r2SCAN+U predicts that Ta2FeZn2O8 in C2/c has an electron effective mass of 4.20 m_0. HSE06 gives Cr2N in P21/c a computed energy band gap of 0.73 eV. Experimentally, Cr2N (P-31m) has a band gap of 0 eV (metallic, no gap).